First-principles data

* HgB2S4 (I-4), compare: mixture: PBEsol against the same mixture PBEsol energy relative to the mixture of competing phases -17 meV atom⁻¹
* NiZnGe (F-43m), compare: mixture: PBEsol against the same mixture PBEsol energy relative to the mixture of competing phases 69 meV atom⁻¹